Computed values

At the r2SCAN level, a neutral vacant Al site (Va<sub>Al</sub>) (site 6 of 7) in Al<sub>7</sub>P<sub>3</sub>As<sub>4</sub> (space group P1) (28-atom supercell, referenced to the pure elements) shows a ΔE<sub>f</sub> of 4.75 eV.
At the r2SCAN level, a neutral Te-on-Hg antisite (site 2 of 2) in Cd3Hg2Te5 (space group Cm) (30-atom cell, from the pure elements) shows a ΔE<sub>f</sub> of 1.65 eV.
At the LDA level, a neutral Sb-on-Se antisite in Sc6Sb3AsSe2 (space group C2/m) (36-atom cell, from the pure elements) (remark: doubtful: it includes the strain energy of another functional's geometry) shows a ΔE<sub>f</sub> of 1.25 eV.
According to optB88-vdW, a neutral interstitial C atom (C<sub>i</sub>) in In<sub>3</sub>La<sub>9</sub>N<sub>2</sub> (space group P-3m1) (28-atom supercell, referenced to the pure elements) (remark: doubtful: it includes the strain energy of another functional's geometry) has a ΔE<sub>f</sub> of -1.01 eV.
At the r2SCAN level, a neutral vacant In site (Va<sub>In</sub>) in SnInRu<sub>2</sub> (space group P4/mmm) (32-atom supercell, referenced to the pure elements) (remark: doubtful) shows a ΔE<sub>f</sub> of 2.96 eV.
At the PBEsol+D3 level, a neutral Sb vacancy in Cs3Rb2CuSb2 (space group R-3m) (32-atom cell, from the pure elements) (remark: doubtful: it includes the strain energy of another functional's geometry) shows a ΔE<sub>f</sub> of 4.13 eV.
At the HSE06 level, a neutral vacant Zr site (Va<sub>Zr</sub>) in Ga<sub>2</sub>PdPtZr<sub>2</sub> (space group P-6m2) (36-atom supercell, referenced to the pure elements) (remark: doubtful: it includes the strain energy of another functional's geometry) shows a ΔE<sub>f</sub> of 2.38 eV.
At the optB88-vdW level, a neutral vacant Cu site (Va<sub>Cu</sub>) (site 3 of 3) in Cu<sub>3</sub>TiO<sub>4</sub> (space group P2/m) (32-atom supercell, referenced to the pure elements) (remark: doubtful: it includes the strain energy of another functional's geometry) shows a ΔE<sub>f</sub> of 0.78 eV.